Simulation summary

Calculations on hexagonal intermetallic Cu$_3$Sn (P6$_3$/mmc) with DFT (r2SCAN) yield an a of 5.512 angstrom and a c-axis lattice parameter of 4.280 angstrom. With DFT (r2SCAN), we obtain for Ga-site Sn in cubic In$_3$GaBr$_3$ (indium gallium bromide) (Pm$\bar{3}$m) (1 out of 4) an a of 5.938 angstrom, an average of the 6 shortest interatomic distances from the doping site of 3.066 angstrom and a relative change in volume per atom of 0.759 %. Calculations on NbWMo2 (Cmm2) with DFT (PBE) yield an a of 3.192 angstrom, a unit-cell edge length b of 4.529 angstrom and a c-axis lattice parameter of 9.063 angstrom. Calculations on Cd-site Al in tetragonal cadmium chromium sulfide (I4$_1$/amd) (1 out of 4) with DFT (r2SCAN) yield an a of 7.232 angstrom, a c-axis lattice parameter of 10.23 angstrom, an average of the 4 shortest interatomic distances from the doping site of 2.297 angstrom and a relative change in volume per atom of -1.639 %. With PBE+D3(BJ), we obtain for Nb-site Sn in hexagonal SbNbS$_4$ (P$\bar{6}$m2) (1 out of 4) an a of 3.478 angstrom, a c-axis lattice parameter of 11.93 angstrom, an average of the 6 shortest interatomic distances from the doping site of 2.656 angstrom and a relative change in volume per atom of 3.329 %. Calculations on Sn-site Al (next to 3 Ge and 1 Sn) in rhombohedral Sn$_5$Ge$_3$Si$_2$ (R3m) (20% Al doping) with DFT (r2SCAN) yield an a of 4.194 angstrom, a c-axis lattice parameter of 53.03 angstrom, an average of the 4 shortest interatomic distances from the doping site of 2.553 angstrom and a relative change in volume per atom of -4.417 %. Calculations on trigonal vanadium diselenide (P$\bar{3}$m1) with PBE+D3(BJ) (remark: not the ground state) yield an a of 3.296 angstrom, a c-axis lattice parameter of 5.990 angstrom, a crystallographic density D$_x$ of 6.156 g/cm3, a mean NN distance of 2.470 angstrom and a mean interlayer distance of 5.990 angstrom. In experiments on it, a = 3.35, c = 6.1 Å (1T). Calculations on S-site N (next to 3 Ti) in trigonal TiSnS$_4$ (titanium tin sulfide) (P$\bar{3}$m1) (-0.8% biaxial strain in the (0001) plane, 1/16 doping) with PBE+D3(BJ) yield an a of 3.503 angstrom, a c-axis lattice parameter of 11.12 angstrom, an average of the 3 shortest interatomic distances from the doping site of 1.938 angstrom and a relative change in volume per atom of -2.624 %. Calculations on monoclinic NbWS$_4$ (niobium tungsten sulfide) (Cm) with PBE+D3(BJ) yield an a of 11.91 angstrom, a unit-cell edge length b of 3.231 angstrom, a c-axis lattice parameter of 5.610 angstrom, a crystallographic density D$_x$ of 6.310 g/cm3, a mean NN distance of 2.417 angstrom and a ∠(a, c) of the conventional cell of 99.06 deg. With DFT (PBEsol), we obtain for high cristobalite (silicon dioxide) an a of 7.436 angstrom, a crystallographic density D$_x$ of 1.941 g/cm3, a mean NN distance of 1.610 angstrom and an average bond length from Si to its 4 closest atoms of 1.610 angstrom. Experimentally, it has a = 7.14 Å (β-cristobalite, cubic high-temperature form) and a density of 2.2 g/cm³ (β-cristobalite). With DFT (PBE), we obtain for Ti-site Nb in titanium mononitride (1 out of 16) an a of 4.261 angstrom, an average of the 6 shortest interatomic distances from the doping site of 2.171 angstrom and a relative change in volume per atom of 0.869 %. With DFT (PBEsol), we obtain for Ag-site In in tetragonal intermetallic Ti$_2$Ag (I4/mmm) (1 out of 9) an a of 2.858 angstrom, a c-axis lattice parameter of 12.26 angstrom, an average of the 12 shortest interatomic distances from the doping site of 2.918 angstrom and a relative change in volume per atom of 0.919 %.